First-principles data

HSEsol run on In2Al2As3P (space group P1) (remark: doubtful: it includes the strain energy of another functional's geometry) finished: total energy with respect to the Fmm2-ordered phase = 0.906 meV/atom
r²SCAN0 run on Cs2AgAuI3Cl3 (space group Amm2, orthorhombic), Amm2 order with 33% unlike pairs (remark: doubtful: it includes the strain energy of another functional's geometry) finished: total energy with respect to the Fmm2-ordered phase = 40.00 meV/atom
RPBE run on Na3PS2Se2 (space group Cc, monoclinic), Cc order (remark: doubtful: it includes the strain energy of another functional's geometry) finished: total energy with respect to the Fmm2-ordered phase = 2.532 meV/atom